r2SCAN+rVV10 run on supported 2-atom Co cluster on adsorbate-free C54-TiSi2(001), lowest energy found, reactions with the surface allowed (remark: this method missed its lab check; may include a change of the surface itself; it reacts with the surface, and a lower structure may well be missing; the thin slab distorts; the surface is metastable, as it has a lower form; the reference is hcp Co, though this method puts fcc lower) finished: energy per metal atom referenced to the bulk phase of the metal = -0.43 eV